Calculated properties

Calculations on a (101)-oriented surface of tetragonal Rh2PdSi2 in P4/mbm (10.3 Å slab) with HISS (remark: doubtful: it includes the strain energy of another functional's geometry) yield a surface energy of 2.0 J/m2.